Calculated properties

AlGeS (space group R-3m) was studied in r²SCAN+rVV10, where its formation energy from the elements equals -0.66 eV per atom.

a (001)-oriented CuAsSe surface (space group Pbcn) (outermost layer Cu, subsurface AsSe and Se) was studied in DFT (r2SCAN), where its surface relaxation Δz of the outer Cu atoms (relative to the slab center, outward positive) equals -0.63 Å.

Within r²SCAN+rVV10, a (010)-oriented surface of Tl3PS4 (thallium tetrathiophosphate) (space group Pnma) (outermost layer Tl, subsurface S) is found to have a surface energy of 0.24 J/m².

a (21-30)-oriented WZ indium phosphide surface (outermost layer InP, subsurface InP) was studied in r²SCAN+rVV10, where its surface energy equals 0.78 J/m². Measurements on InP (F-43m) find a surface energy of 0.86 J/m² ((110) face, fracture surface energy).

The S_Cd defect in zinc blende cadmium sulphide (space group F-43m) was studied in r²SCAN with HSE06 band edges (remark: further charges may be stable), where its (+1/+2) double donor level above the valence band equals 0.24 eV, its (+1/+2) double donor level below the conduction band equals 1.87 eV, its (0/+1) donor level above the valence band equals 0.83 eV and its donor ionization energy (0/+1) equals 1.27 eV.

Within r²SCAN+rVV10, a statistically disordered mixed crystal of Sr3Si0.125Ge0.875O (space group Pnma) is found to have a formation energy from the elements of -1.62 eV per atom.

Within DFT (r2SCAN), migration of the N_O–Vac_O pair in bixbyite scandia (singly negative) (remark: this method missed its lab check) is found to have a barrier to long-range migration in 3D of 2.74 eV.

The O_i defect in ordered Ge0.75Si0.25O2 (space group P3_221) was studied in hybrid DFT (HSE06), where its zero-phonon line for hole capture in charge state -1 equals 3.62 eV and its relaxation energy for hole capture in charge state -1 equals 2.89 eV.

Within r²SCAN+rVV10, 2H-WTe2 (space group P63/mmc) is found to have a ΔE_hull of 30 meV per atom, a crystal binding energy relative to isolated atoms of 4.55 eV per atom, a density of 9.46 g/cc and a formation energy per atom including spin-orbit coupling of -0.054 eV per atom. As measured, WTe2 (Pmn21) has a formation enthalpy of -38 kJ/mol, or -0.131 eV/atom (single crystal, 298.15 K, fluorine combustion calorimetry). As measured, WTe2 (orthorhombic, Pmn21) has a density of 9.44 g/cm³.

Tl2HfBr6 (thallium hafnium bromide) (space group R-3) was studied in r²SCAN+rVV10, where its cell volume per atom equals 31.5 Å3/atom.

The (110) surface of Sr3WO6 (space group C2/m) (ending in half a plane of Sr over O, from the bulk band edges) was studied in hybrid DFT (HSE06), where its conduction band minimum below the vacuum level equals -0.01 eV.

Within r²SCAN+U+rVV10, NiCo2O6 (space group C2/m) is found to have a computed bandgap in the monolayer limit of 1.66 eV and a computed monolayer direct band gap of 1.79 eV.

The Vac_O defect in yavapaiite-type BaGe(PO4)2 (4i site at (0.32, 0, 0.88)) was studied in hybrid DFT (HSE06) (remark: further charges may be stable), where its (0/+2) transition level above the valence band equals 2.83 eV and its (0/+2) transition level below the conduction band equals 3.71 eV.

A statistically disordered mixed crystal of GdxCa1−xTiO3 (x = 0.625) (space group Pnma) was studied in r²SCAN+U, where its enthalpy of mixing equals 0.3 meV per atom, its ΔH_mix/[x(1 − x)] equals 0.007 eV per shared site, its spin magnetisation per atom equals 0.75 μB per atom, its density equals 5.97 g/cc and its relative volume of mixing ΔV_mix/V_Vegard equals 0.3 %.

The Vac_Zn–Vac_Te complex in zinc blende ZnTe was studied in DFT (r2SCAN) (remark: v_Te can rearrange into a lower defect), where its pair binding energy for Vac_Te^{+2} + Vac_Zn^{-2} -> (Vac_Te–Vac_Zn)^{0} (isolated defects minus complex) equals 1.74 eV and its pair binding energy for Vac_Te^{0} + Vac_Zn^{-2} -> (Vac_Te–Vac_Zn)^{-2} (isolated defects minus complex) equals 0.73 eV.

Within DFT (r2SCAN), a (111)-oriented WMo2 surface (space group Fmmm) (outermost layer Mo, subsurface W) is found to have a surface energy of 3.40 J/m².